Br$_6$CaLi$_2$Mg (space group R3) by DD-RSH-CAM → computed E$_g$ 6.96 eV
Hf$_2$S$_2$Se$_8$Sn$_3$ (space group P3m1) by r²SCAN+D3(BJ) → enthalpy of formation -0.93 eV atom⁻¹
Ag$_6$Cu (space group R$\bar{3}$) by EAM (force field) → single-crystal elastic constant C44 29.03 GPa, Poisson's ratio from the Hill-averaged bulk and shear moduli 0.364, isotropic aggregate V$_P$ 3.934 km s⁻¹, speed of sound (shear waves, polycrystal) 1.817 km s⁻¹, Debye temperature from elastic constants 239.4 K
C$_{12}$H$_{14}$Cl$_4$N$_4$O$_2$Pt (space group P$\bar{1}$) by LDA → electron band mass 2.74 m_0
AuRhS$_2$ (space group P2/c) by HSE → computed direct band gap 1.025 eV, harmonic average of the effective mass of holes over crystal directions 0.320 m_0
PtRhRu$_6$ (space group P$\bar{6}$m2) by LDA → computed E$_g$ 0.00 eV
MgPb$_3$S$_3$Se (space group R3m), (0001) in-plane biaxial strain of +1.5% by HSE → threshold energy for strong absorption (10 per micrometer) 2.480 eV, reflectivity at 589 nm 37.02 %, 589 nm refractive index 4.099, imaginary refractive index (589 nm) 0.187, 193 nm refractive index 1.128, imaginary refractive index (193 nm) 1.682
Ta3N5 (space group Cmcm), +1% biaxial strain in the (100) plane by r²SCAN → computed direct band gap 1.837 eV
Mg2PAs3 (space group Cmc21) by r²SCAN → speed of sound (shear waves, polycrystal) 2.559 km s⁻¹, Debye temperature from elastic constants 294.6 K
Ca4Zn2As2BiSb (space group Cm) by PBE0 → computed direct band gap 1.505 eV
MnNi$_4$Y (space group F$\bar{4}$3m) by LDA → magnetic moment 0.89 μ_B/atom
NbV$_5$ (space group Cmmm) by PET-OMAD-S (machine-learned potential) → Hill shear modulus 14.02 GPa, E$_{VRH}$ 40.87 GPa, Poisson's ratio from the Hill-averaged bulk and shear moduli 0.457, isotropic aggregate V$_P$ 5.043 km s⁻¹, speed of sound (shear waves, polycrystal) 1.415 km s⁻¹, Debye temperature from elastic constants 200.6 K